Computed values

K2CoSe2 (Ibam, #72)
functional: r2SCAN+rVV10
dNN(Co–Se): 2.44 angstrom
dNN(K–Se): 3.29 angstrom

NbSeBr3 (P2/c, #13), n-type carriers
functional: HSE06 with spin–orbit coupling
thermopower at 300 K for a doping level of 1e+18 cm⁻³: -584 μV/K
thermopower at 300 K for a doping level of 1e+19 cm⁻³: -388 μV/K
thermopower at 300 K for a doping level of 1e+20 cm⁻³: -204 μV/K
thermopower at 300 K for a doping level of 1e+21 cm⁻³: -64 μV/K

CaNiSi2 (Cmcm)
functional: DFT-r2SCAN
unscreened plasma energy ħω_pl: 5.0 eV
root mean square electron velocity on the Fermi surface: 0.65 ×10⁶ m/s
electronic density of states N(EF) for both spin directions: 0.38 per eV per atom
λ: 0.42
λtr: 0.44
phonon energy at which the cumulative transport electron-phonon coupling reaches half its total: 19 meV

Cd2SeS (I-42d)
functional: DFT-r2SCAN
remark: signs depend on the cell's orientation
d14 (SHG): -22.6 pm/V

Rb2GeSe3 (C2/m, #12), n-type carriers
functional: r2SCAN with spin–orbit coupling
thermopower at 900 K for a doping level of 1e+18 cm⁻³: -658 μV/K
thermopower at 900 K for a doping level of 1e+19 cm⁻³: -460 μV/K
thermopower at 900 K for a doping level of 1e+20 cm⁻³: -265 μV/K
thermopower at 900 K for a doping level of 1e+21 cm⁻³: -87 μV/K

Sr2CuTe2F2 (P-4m2), at 300 K
functional: DFT-r2SCAN
50% quantile of the κL-weighted phonon frequency distribution: 40 cm^-1
90% quantile of the κL-weighted phonon frequency distribution: 115 cm^-1

NaGaO2 (Pna21)
functional: DFT-r2SCAN
remark: without LO-TO splitting
maximum zone-center phonon frequency (no LO-TO splitting): 754 cm^-1

AgMgZnF6 (C2/c)
functional: DFT-r2SCAN
constant-volume specific heat (Cv, 298 K): 0.616 J g⁻¹ K⁻¹

Ba2Ca2Sb2O (I4/mmm)
functional: r2SCAN+rVV10 and r2SCAN
mean longitudinal optical phonon energy: 25 meV

Nb4NiSi (P4/mcc, #124)
functional: DFT-r2SCAN
rms vibrational amplitude of niobium along a single axis at T = 0 K: 0.035 angstrom
rms vibrational amplitude of nickel along a single axis at T = 0 K: 0.037 angstrom
rms vibrational amplitude of silicon along a single axis at T = 0 K: 0.044 angstrom

Li4MoO5 (P-1, #2), at T = 300 K
functional: DFT-r2SCAN
lattice contribution to the thermal conductivity along a within one grain of size 100 nm: 2.6 W m-1 K-1
single-grain lattice thermal conductivity κl (b axis, 100 nm grain): 2.1 W m-1 K-1
intragranular κ_lat along the c axis (grain size 100 nm): 2.3 W m-1 K-1

Ti6C2N (P42/mnm)
functional: DFT-r2SCAN
Tc using a Morel–Anderson pseudopotential μ* of 0.10: 0.87 K
Tc using a Morel–Anderson pseudopotential μ* of 0.16: 0.00 K

LaZn2PN4 (I-42m, #121), at T = 300 K
functional: DFT-r2SCAN
κL along a: 9.4 W m-1 K-1
b-direction phonon thermal conductivity kph: 9.4 W m-1 K-1
c-axis lattice thermal conductivity: 6.7 W m-1 K-1

Sc2Se2S (C2/m, #12), at T = 600 K
functional: DFT-r2SCAN
median phonon MFP for thermal transport: 15 nm
median velocity of the phonons responsible for heat conduction: 2.6 km/s
median τph (heat carriers): 5.7 ps

EuTiO3Cl (C2/m), at 600 K
functional: DFT-r2SCAN
median phonon MFP for thermal transport: 8.9 nm
median velocity of the phonons responsible for heat conduction: 2.6 km/s
median τph (heat carriers): 3.2 ps

La3Ta2N5Se2 (I4/mmm, #139)
functional: DFT-r2SCAN
mean atomic volume: 16.9 Å3/atom